First-principles data

Q: What does r²SCAN ΔSCF on HSE06 geometries give for a Si atom (bonded to 3 Si at 2.37 to 2.42 Å; 0.0 Å from the defect's centre; 0.2 Å into the Si from the interface) at a Si dangling bond (backed by three Si) (charge -1; 0.2 Å into the Si from the interface) in a stack of HfSiO4 on Si(001) (remark: atoms' shifts narrowly missed their lab check; one small model of the interface; the frozen core made Si's shifts 12% too large in test molecules)?
A: The ΔBE(Si 2p) vs. the interior mean of defect-free Si is -1.42 eV.

Task: estimate the r²SCAN ΔSCF result for a S substitutional paired with a Ga substitutional (S(Si)–Ga(Si)) in diamond cubic Si (Fd-3m) (charge +1, atom: Si with 3 Si at 2.35 to 2.37 Å and 1 S at 2.36 Å, 2.4 Å from the defect) (remark: such values missed their lab check; one k-point can split like atoms by about 0.3 eV; the frozen core may make Si's shifts 10 to 20% too large).
Answer: change in silicon 2p binding energy from its perfect-crystal value 1.28 eV, initial-state component of the silicon 2p XPS chemical shift, referenced to the defect-free host 1.31 eV and core-hole screening component of the silicon 2p XPS chemical shift vs. the defect-free crystal -0.03 eV

Q: What does PBEsol ΔSCF on HSE06 geometries give for a Si atom (bonded to 3 O at 1.61 to 1.64 Å and 1 C at 1.87 Å; 3.8 Å from the defect's centre; 1.2 Å into the amorphous SiO2 from the interface at the C face (000-1) of 4H-SiC) at interstitial H (charge +1; at the interface at the C face (000-1) of 4H-SiC) in a stack of SiO₂ on the basal planes of 4H-SiC (remark: atoms' shifts narrowly missed their lab check; one small model of the interface; the frozen core made Si's shifts 12% too large in test molecules)?
A: The defect-induced shift in the Si 2p binding energy of the same atom is 0.54 eV, the initial-state component of the Si 2p CLS vs. the same atom in the defect-free cell is 0.56 eV and the core-hole screening contribution to the Si 2p shift with respect to the same atom in the absence of the defect is -0.02 eV.

Task: estimate the PBEsol ΔSCF on HSE06 geometries result for a Si atom (bonded to 1 F at 1.62 Å, 1 N at 1.74 Å and 2 Si at 2.33 to 2.36 Å; bonded to the added F; 1.3 Å into the Si from the interface) at a regular Si-Si bond with added F (charge -1; 1.2 Å into the Si from the interface) in a stack of (001) silicon with a nitrided SiO₂ dielectric (remark: atoms' shifts narrowly missed their lab check; one small model of the interface; atoms move off their sites; the frozen core made Si's shifts 12% too large in test molecules).
Answer: ΔBE(Si 2p) vs. the interior mean of defect-free Si 1.19 eV, initial-state part of ΔEB(Si 2p) w.r.t. the mean EB of interior sites in the Si with the defect absent 0.59 eV and final-state contribution to the Si 2p core-level shift relative to the mean line inside defect-free Si 0.60 eV

Q: What does PBEsol ΔSCF on HSE06 geometries give for a Si atom (bonded to 4 N at 1.67 to 1.86 Å; 1.7 Å from the defect's centre; 1.5 Å into the amorphous Si3N4 from the interface) at an N dangling bond (backed by two Si) (charge 0; spin moment 1 μB; 0.8 Å into the amorphous Si3N4 from the interface) in a stack of Si₃N₄/Si(111) (remark: atoms' shifts narrowly missed their lab check; one small model of the interface; the mean of any spin-split line; not converged with the cell's size; includes a move of the unpaired electrons, which photoemission may not show; the frozen core made Si's shifts 12% too large in test molecules)?
A: The defect-induced shift in the Si 2p binding energy of the same atom is -0.78 eV.

Q: What does HSE06 ΔSCF on r²SCAN geometries give for O incorporated on the N sublattice paired with B incorporated on the Si sublattice (O(N)–B(Si)) in β-Si₃N₄ (P6₃/m) (charge 0, on the N site with 3 Si at 1.73 Å, atom: Si with 1 O at 1.65 Å and 3 N at 1.73 Å, 1.6 Å from the defect) (remark: such values missed their lab check; the frozen core may make Si's shifts 10 to 20% too large)?
A: The change in silicon 2p binding energy from its perfect-crystal value is 0.30 eV.

Task: estimate the HSE06 ΔSCF result for a Si atom (bonded to 1 H at 1.46 Å and 3 O at 1.61 to 1.65 Å; bonded to the added H; 1.8 Å into the amorphous SiO2 from the interface) at interstitial H (charge -1; 3.0 Å into the amorphous SiO2 from the interface) in a stack of bilayer of a-HfO₂ on top of a-SiO₂ (remark: atoms' shifts narrowly missed their lab check; one small model of the interface; includes a wider rearrangement of the stack; the frozen core made Si's shifts 12% too large in test molecules).
Answer: ΔBE(Si 2p) vs. the interior mean of defect-free amorphous SiO₂ -1.24 eV